Crystal; Method; Specific interface energy γi [J/m²]
Sn/InAs (110) stack; r²SCAN; 0.374
Er₃Si₅/Cd₂SeTe (001) stack; r²SCAN; -0.174
Cd/Si (110) stack; r²SCAN; 0.808
Cu on AlSb(001); r²SCAN; 0.825
Y/InGaAs₂ (001) stack; r²SCAN; -3.45
Er/In₂AsP (001) stack; r²SCAN; -2.70
Ba/CdS (0001̄) stack; r²SCAN; -4.83
Ti₃SiC₂/CdSe (101̄0) stack; r²SCAN; -1.04
ScSi/InAs (001) stack; r²SCAN; -0.771
RhSi on In2AsP(001); r²SCAN; 1.23
Ir/InAs (001) stack; r²SCAN; 0.914
Sc/ZnSe (110) stack; r²SCAN; -3.01
VSi₂/Ge (110) stack; r²SCAN; 1.60
Y/SiGe (110) stack; r²SCAN; -2.41
W/ZnTe (110) stack; r²SCAN; 2.29
ZrSi₂/InP (001) stack; r²SCAN; -0.108